First-principles data

the reactant complex of the gas-phase ligand exchange CoCl2 + SiH3N(CH3)2 → Co(N(CH3)2)Cl + SiH3Cl, quartet | ωB97X-D3(BJ) | entropy at 298 K and 1 bar relative to the separated reactants: -160.9 J/(mol K) | total Hirshfeld charge on the first reactant's atoms: -0.24 e | net spin population on the first reactant's atoms: 2.91
splitting of surface-bound Si2H6 into adsorbed SiH3SiH2 and one hydrogen adatom on the silicon-terminated (10-12) face of NbSi2 precovered with 6.5 bromine atoms per square nanometer, 1.53 nm² surface supercell | r²SCAN+rVV10//rev-vdW-DF2 (remark: the same calculation in rev-vdW-DF2 missed its lab check on clean surfaces' barriers; the saddle has no imaginary mode on a rigid slab; the surface itself rearranges; any barrier to entering the layer is left out; DFT didn't follow the whole path) | energy of the transition state relative to the gas-phase reactant: 0.37 eV
a-InGaZnO (In:Ga:Zn = 4:1:1), O atom (of those within 4 Å) whose 1s level changes most at an O vacancy (charge +2) | HSE06 ΔSCF on r²SCAN geometries (remark: not checked against measurements; a learned potential made the glass; without the cell's charged background, about 0.2 eV higher per unit of positive charge; some sites include a lasting rearrangement of the glass) | core-level O 1s binding-energy shift (relative to its element's mean in the defect-free film, mean over 31 sites): 0.37 eV | core-level O 1s binding-energy shift (relative to its element's mean in the defect-free film, lowest of 31 sites): -0.76 eV | core-level O 1s binding-energy shift (relative to its element's mean in the defect-free film, highest of 31 sites): 1.10 eV | core-level O 1s binding-energy shift (relative to its element's mean in the defect-free film, mean over the 5 sites where it's bonded to 2 In and 1 Ga): 0.51 eV | core-level O 1s binding-energy shift (relative to its element's mean in the defect-free film, mean over the 4 sites where it's bonded to 2 In, 1 Ga and 1 Zn): 0.73 eV | core-level O 1s binding-energy shift (relative to its element's mean in the defect-free film, mean over the 5 sites where it's bonded to 3 In): 0.10 eV
HfO2 (Pca21), Ti on Hf's site, charge +1, spin 1/2, about C1 symmetry, nucleus: O with 2 Hf at 2.13 to 2.26 Å, 1 Ti at 2.14 Å and 1 O at 2.29 Å, with the most spin | PBEsol on HSE06 geometries (remark: a lower, rearranged state exists; the electron may be partly the host's own) | isotropic ¹⁷O hyperfine coupling a: -32.8 MHz | axial ¹⁷O hyperfine coupling b (A∥ = a + 2b): -70.5 MHz | quadrupole coupling eQVzz/h of ¹⁷O: -6.25 MHz | net spin on the atom (in its Voronoi cell): 0.463 electrons
Hf on Si's site near the interface of Hf0.5Zr0.5O2/SiO2 on Si(001), 0.1 Å deep in amorphous Hf0.5Zr0.5O2 from its first interface with SiO2, interface 2, site bonded to 4 O | HISS (remark: one site in one model; shallow levels aren't counted) | stable charge across the gap of Si: 0.00 e
aqueous cleavage of the Si-C bond of SiF3-CH=CH2 (a cluster model of a low-k film, as made or after a plasma) by F⁻, extra explicit waters: 3, etchant: 1 M, mechanism: associative, path: alternative to the lowest found | LC-ωPBE-D3(BJ)/SMD//B3LYP-D4 (remark: this method missed its lab check; rough, as a constrained structure stands in for a saddle) | Gibbs energy barrier at 25 °C (largest rise from the reactants or any minimum reached first): 115.9 kJ/mol
α-cristobalite SiO2(101) surface with 4.9 single silanol groups per nm², gain peak (mostly the O-C stretch of CH3 bonded to O) in the infrared difference spectrum (after less before, reacting groups only, field normal to the surface, 20 cm-1 line width) of the step O-H* + Hf(MeCp)2Me(OMe) → O-Hf(MeCp)Me(OMe)* + MeCpH, 1.6 nm² supercell | r²SCAN+rVV10 (remark: such values missed their lab check in r2SCAN+rVV10; the product may have lower forms) | harmonic wavenumber: 1135 cm-1
O elimination from adsorbed CH3C(O)CHC(CH2)O to adsorbed CH3C(O)CHCCH2 on Si-terminated IrSi(011) (lattice axes b < a < c) carrying 15.3 preadsorbed Si/nm², 1.57 nm² surface supercell | harmonic transition-state theory on optB88-vdW//rev-vdW-DF2 (remark: the same calculation in rev-vdW-DF2 missed its lab check on clean surfaces' barriers; the surface itself rearranges; the barrier may be too high, as the path starts above the reactants' lowest state; the layer is metastable) | log10 of the backward rate constant in s⁻¹ (300 °C, per site at unit coverages): -6.0